DFT results

Formula & Space group & Functional & Electron Frohlich coupling & Electron polaron binding [meV] & Electron polaron mass [m_e] & Hole Frohlich coupling & Hole polaron binding [meV] & Hole polaron mass [m_e] \\
\hline
Cu3VTeS3 & R3m & r2SCAN meta-GGA & 0.182 & 6.6 & 1.8 & 0.107 & 3.9 & 0.69 \\